Computed values

crystal, theory, remark, result, experiment
I4/mcm Co2B(101) on Amm2 BaTiO3(100), r2SCAN+rVV10 with HSE06 band edges, this method failed a lab check: a barrier's change between two metals on one substrate, n-type SBH 0.50 eV; p-type SBH 3.01 eV, -
Ni₃Al/β-Ga₂O₃(010) interface, r2SCAN with HSE06 band edges, this method failed its lab check, n-type SBH 0.41 eV; p-type SBH 3.78 eV, -
Cmcm TiSi₂(010)/Cmc2₁ SrBi₂Ta₂O₉(100), r2SCAN+rVV10 with HSE06 band edges, this method failed a lab check: a barrier's change between two metals on one substrate, n-type SBH 0.47 eV; p-type SBH 3.27 eV, -
"CoSi₂/Si(110) interface, with Sc segregated at the interface", r2SCAN with HSE06 band edges, this method failed its lab check, n-type SBH 0.44 eV; p-type SBH 0.68 eV, -
"PtSi/Si(111) interface, with F segregated at the interface", r2SCAN with HSE06 band edges, this method failed its lab check, n-type SBH 0.64 eV; p-type SBH 0.48 eV, -
NiGa on GaSb(001), r2SCAN with HSE06 band edges, this method failed a lab check: a barrier's change between two contacts on one III–V crystal; this method failed a lab check: a barrier's change between two nitrides or other such compounds on Si or Ge, n-type SBH 0.42 eV; p-type SBH 0.12 eV, -
Ni2In on 6H-SiC(0001), r2SCAN with HSE06 band edges, this method failed its lab check, n-type SBH 1.17 eV; p-type SBH 1.74 eV, -
Fm-3m HfB12(110) on P-4m2 AlInAs2(100) [zincblende (110)], r2SCAN+rVV10 with HSE06 band edges, this method failed a lab check: a barrier's change between two metals on one substrate, n-type SBH 0.98 eV; p-type SBH 0.42 eV, -
V/F-terminated diamond(110) interface, r2SCAN with HSE06 band edges, this method failed its lab check, n-type SBH 1.32 eV; p-type SBH 3.98 eV, -
YCu2 on CdTe(110), r2SCAN with HSE06 band edges, this method failed its lab check, n-type SBH -0.03 eV; p-type SBH 1.27 eV, -
LaB6 on InAlAs2(110), r2SCAN with HSE06 band edges, this method failed its lab check, n-type SBH 0.82 eV; p-type SBH 0.54 eV, -
P4/mmm MnPd(001)/Pa3̄ RuS₂(100), r2SCAN+rVV10 with HSE06 band edges, this method failed a lab check: a barrier's change between two metals on one substrate, n-type SBH 0.09 eV; p-type SBH 1.66 eV, -
GaN/amorphous Zr₀.₈Ba₀.₂O₁.₈ interface, r2SCAN with hybrid band edges, a learned potential made the glass; this method failed a lab check: barrier for electrons, conduction band offset (barrier for electrons) 1.962 eV, -
Ti₃Ir/Ge(111) interface, r2SCAN with HSE06 band edges, this method failed its lab check, n-type SBH 0.35 eV; p-type SBH 0.30 eV, -
Cmcm SrSn(010)/F4̄3m InSb(110), r2SCAN+rVV10 with HSE06 band edges, this method failed a lab check: a barrier's change between two metals on one substrate, n-type SBH -0.06 eV; p-type SBH 0.15 eV, -
NbPtSi/c-BN(001) interface, r2SCAN with HSE06 band edges, this method failed its lab check, n-type SBH 3.16 eV; p-type SBH 2.62 eV, -
GaN/amorphous PScO₄ interface, r2SCAN with hybrid band edges, a learned potential made the glass; this method failed a lab check: barrier for electrons, conduction band offset (barrier for electrons) 3.432 eV, -
Sn/Cd₂SeTe(001) interface, r2SCAN with HSE06 band edges, this method failed a lab check: a barrier's change between two contacts on one III–V crystal; this method failed a lab check: a barrier's change between two nitrides or other such compounds on Si or Ge, n-type SBH 0.00 eV; p-type SBH 1.10 eV, -
R3̄m PdCoO₂(011̄2)/F4̄3m SiC(110), r2SCAN+rVV10 with HSE06 band edges, this method failed a lab check: a barrier's change between two metals on one substrate, n-type SBH 0.66 eV; p-type SBH 1.57 eV, -
Ir(111) bonded to C(001) (diamond type), r2SCAN+rVV10 with HSE06 band edges, -, n-type SBH 4.48 eV, -
Pd on α-Ga2O3(11-20), r2SCAN with HSE06 band edges, this method failed its lab check, n-type SBH 1.31 eV; p-type SBH 3.32 eV, "Pd on Ga2O3 (β): Schottky barrier for electrons = 1.28 eV (single crystal, (010) face, 300 K, C-V)"
YCu₅/SiGe(110) interface, r2SCAN with HSE06 band edges, this method failed its lab check, n-type SBH 0.49 eV; p-type SBH 0.54 eV, -
GaN/amorphous Si₀.₈Y₀.₂O₁.₆₃N₀.₁₈ interface, r2SCAN with hybrid band edges, a learned potential made the glass; this method failed a lab check: barrier for electrons, conduction band offset (barrier for electrons) 3.188 eV, -
WIr3 on BAs(001), r2SCAN with HSE06 band edges, this method failed its lab check, n-type SBH 1.29 eV; p-type SBH 0.47 eV, -
Zr₂Si/3C-SiC(100) interface, r2SCAN with HSE06 band edges, this method failed its lab check, n-type SBH 0.54 eV; p-type SBH 1.68 eV, -
Ca₂N/1L-PdS₂ contact, r2SCAN+rVV10 with HSE06 band edges, "the sheet didn't stay whole; this method failed a lab check: a barrier's change between two contacts, against spectra", n-type SBH 0.695 eV; p-type SBH 1.542 eV, -
NiSb₂/SiGe(100) interface, r2SCAN with HSE06 band edges, this method failed its lab check, n-type SBH 0.78 eV; p-type SBH 0.25 eV, -
Fm3̄m LaS(100)/F4̄3m CdS(100), r2SCAN+rVV10 with HSE06 band edges, this method failed a lab check: a barrier's change between two metals on one substrate, n-type SBH 0.77 eV; p-type SBH 1.34 eV, -
Ta(110) bonded to rutile-type MgF₂(110), r2SCAN+rVV10 with HSE06 band edges, -, n-type SBH 2.66 eV, -
Pm3̄m Sc₃InN(100)/Imma SiB₃(100), r2SCAN+rVV10 with HSE06 band edges, this method failed a lab check: a barrier's change between two metals on one substrate, n-type SBH 0.37 eV; p-type SBH 1.82 eV, -
Zr2Si on AlN(10-10), r2SCAN with HSE06 band edges, this method failed its lab check, n-type SBH 2.40 eV; p-type SBH 3.20 eV, -
ErSi/Ge(111) interface, r2SCAN with HSE06 band edges, 4f levels left out, n-type SBH 0.49 eV; p-type SBH 0.16 eV, -